DFT results

## NiPdMg2 in P4/mmm, No. 123, tin incorporated on the magnesium sublattice, 1 in 16
r²SCAN results
mean density of states in a window of roughly ±0.4 eV centred on E_F: 0.385 states/eV per atom

## AlFe2Cr in P4/mmm, No. 123, (110)-oriented surface, 3.9 Å film
PBEsol results
remark: doubtful
work function φ: 4.7 eV

## barium bismuthate in R3, No. 146, selenium incorporated on the bismuth sublattice (site 2 of 2), 1 in 8
mBEEF results
net spin magnetization integrated over the cell: 0.999 μB
highest spin moment of any atom: 0.178 μB

## SnLa3O in R-3m, No. 166
r²SCAN results
mean density of states in a window of roughly ±0.4 eV centred on E_F: 0.892 states/eV per atom

## wurtzite ZnTe in P63mc, Fe substituting for Zn, 12.5% Fe
PBEsol results
net spin magnetization integrated over the cell: 4 μB
highest spin moment of any atom: 3.179 μB

## AgPdSrAs2 in P4/nmm, No. 129, (100)-oriented surface, 4.4 Å film
HSE06 results
theoretical energy gap: 0.0 eV

## manganese monogermanide in P6/mmm, No. 191, (10-10)-oriented surface, 11.6 Å film
r²SCAN results
specific surface energy: 1.3 J/m²

## YPdAl5 in P4/mmm
SCAN+rVV10 results
mean density of states in a window of roughly ±0.4 eV centred on E_F: 0.300 states/eV per atom

## CdHg6ZnS8 in P-42m, neutral S vacancy (next to 3 Hg and 1 Zn), 32-atom cell, from the pure elements
r²SCAN results
defect formation energy: 1.7 eV

## SnAg2Mg in P4/mmm, No. 123, neutral tin-on-silver antisite defect, 32-atom cell
optB88-vdW results
mean density of states in a window of roughly ±0.4 eV centred on E_F: 0.320 states/eV per atom

## Cu4RbSe3 in P4/mmm, No. 123, zinc incorporated on the copper sublattice, 1 in 16
HSE06 results
substitution energy E_sub: -1.0 eV

## MoTiCN in P3, No. 143
PBEsol results
mean density of states in a window of roughly ±0.4 eV centred on E_F: 0.417 states/eV per atom